At the DFT (r2SCAN) level, YRhIn (P-62m) shows a dNN(Rh–In) of 2.74 Å and a dNN(Y–Rh) of 3.00 Å. At the r2SCAN+U level, Na₃CaMgCr₃Si₈O₂₄ (P2, #3) shows a dNN(Si–O) of 1.58 Å, a dNN(Cr–O) of 1.93 Å, a dNN(Mg–O) of 2.04 Å, a dNN(Ca–O) of 2.34 Å and a dNN(Na–O) of 2.34 Å.